Calculated properties

r2SCAN on HSE06 geometries gives the Be$_\text{In}$ defect in cubic In$_2$O$_3$ (charge +1, spin 1, on the In site with 6 O at a mean 2.19 Å, about C1 symmetry, nucleus: In with 6 O at 2.14 to 2.32 Å, 2.24 Å from the atom with the most spin) (remark: a lower, rearranged state exists; the isotropic part lacks core polarization) a Fermi contact hyperfine parameter a of ¹¹⁵In of -39.4 MHz and an anisotropic ¹¹⁵In hyperfine interaction constant b (A∥ = a + 2b) of -1.01 MHz.